Within r2SCAN+rVV10, NbSnS₂Se₂ (P3̄m1) is found to have a density of states within about 0.2 eV of the Fermi level of 0.360 states/eV per atom.
Au2Pb3 (P63/mmc) (-0.5% biaxial strain in the (0001) plane) was studied in LAK, where its density of states within about 0.2 eV of the Fermi level equals 0.468 states/eV per atom.
Within PBEsol+SOC, BaScIrO6 (P312) is found to have a density of states within about 0.2 eV of the Fermi level of 0.742 states/eV per atom, a largest spin moment on one atom of 0.394 μB and a largest orbital moment on one atom, in size of 0.107 μB.
Within HSEsol, Nb₆InSn (Pm3̄) is found to have a density of states within about 0.2 eV of the Fermi level of 1.033 states/eV per atom.
Within HSE06, MoRu (R3̄m) (using the MoAg cell parameters) is found to have a density of states within about 0.2 eV of the Fermi level of 0.789 states/eV per atom and a mean Fermi velocity of 7.181 10⁵ m/s.
Within LDA, Ti₂VSSe₅ (P3m1) is found to have a density of states within about 0.2 eV of the Fermi level of 0.409 states/eV per atom, a spin polarisation near the Fermi level of 25.20 % and a largest spin moment on one atom of 1.050 μB.
Within PBEsol, RhCo₅ (C2/m) is found to have a density of states within about 0.2 eV of the Fermi level of 1.293 states/eV per atom, a spin polarisation near the Fermi level of -48.07 % and a largest spin moment on one atom of 1.719 μB.
Within PBEsol, TaNbSi₃C₅ (P3m1) (under uniaxial strain of +2% in the [11̄00] direction) is found to have a density of states within about 0.2 eV of the Fermi level of 0.331 states/eV per atom, an energy relative to the unstrained cell of 4.954 meV/atom and a uniaxial stress, positive in tension of 6.841 GPa.